DFT results

Formula	Space group	System	Method	Near-Fermi-level density of states (DOS, window half-width ≈ 0.4 eV) [states/eV per atom]
Nb4Mo5	P-3m1, trigonal	tantalum substituting for niobium (next to 8 Mo and 6 Nb), site fraction 1/16	HSE	0.461
Y2TeSe	R3m, rhombohedral	phosphorus substituting for selenium, site fraction 1/7	DFT-LDA	0.303